We ran DFT (r2SCAN) on Ni2BaGe2 (105) in No. 139 (NM calculation) and found that its surface energy σ is 0.8 J m-2.
When CrAlO3 (11-20) in No. 161 is calculated with r²SCAN+U, the surface energy σ is 2.2 J m-2.